HNdS (P4/nmm, no. 129) by HSE → max. atomic spin moment m_s 2.846 Bohr magnetons
Mo3S7TaTe (Cm, no. 8), -1.5% isotropic strain within the (100) plane by vdW-DF-cx → strain energy 6.516 meV atom⁻¹, half-trace of the in-plane stress tensor (compression negative) -3.702 GPa
AsFeS (P2_1/c, no. 14) by HSE → computed bandgap energy 1.45 eV; vs measured: band gap = 0.78 eV
MoSSe (Cm, no. 8) by PBE+D3(BJ) → lattice parameter a 25.46 Å, b 3.212 Å, unit cell dimension c 5.559 Å, theoretical density 6.188 g cm⁻³, mean nearest-neighbor separation 2.441 Å, cell angle beta (conventional cell) 102.2 degrees